First-principles data

According to r²SCAN+rVV10, an antipolar Pbca Hf0.5Zr0.5O2 (210) slab in vacuum (8 cation layers) (Miller indices referred to a 10.0 × 5.2 × 5.1 Å cell, alternating Hf and Zr planes, 3 H2O adsorbed per 73 Å² cell on each surface) (remark: not checked against measurements; sensitive to the arrangement of H) has an avg. O bond length (O CN = 3, higher-E_vac side) of 2.10 Å, a mean Bader charge q_B of oxygen with 3 cation neighbours at the face where the vacuum level is higher of -1.31 e, a ⟨d(OH–cation)⟩ for OH bound to 1 cation (higher-vacuum-level surface) of 1.98 Å, an average OH Bader charge on the termination with the higher vacuum level (species bound to 1 cation) of -0.67 e, an average bond length of OH bonded to 2 cations on the surface with the higher vacuum level of 2.17 Å and an average Bader charge q(OH) at sites with 2 nearest-neighbour cations on the face of higher vacuum level of -0.69 e.